First-principles data

compound & symmetry & functional & result \\
\hline
alluaudite NaMnFe$_2$P$_3$O$_{12}$ & - & r²SCAN+U & first-order pressure coefficient of the electronic gap -22.5 meV/GPa; calculated volume deformation potential of the band gap a$_V$ 2.30 eV; calculated volume deformation potential of the minimum direct band gap 2.30 eV; logarithmic derivative of the magnetic moment with respect to volume 0.06; bulk modulus under hydrostatic loading 102 GPa \\
TlHSeO4 & P21/m & DFT (r2SCAN) & Se 4p orbital occupancy per atom 1.5; Se 4p-band center vs. VBM (occupied states) -5.46 eV; O 2p orbital occupancy per atom 4.8; O 2p-band center vs. VBM (occupied states) -2.45 eV \\
Rb$_2$NbI$_6$O$_{18}$ & R$\bar{3}$ & DFT (r2SCAN) & O 2p orbital occupancy per atom 4.8; O 2p-band center vs. VBM (occupied states) -5.07 eV \\
TiCsGeI$_6$ & C2 & r²SCAN+U+rVV10 & electron effective mass at 3° from the normal to the bc plane 3.5 mₑ; m$_e$* along b 22 mₑ; electron mass 3° off the c-axis 24 mₑ \\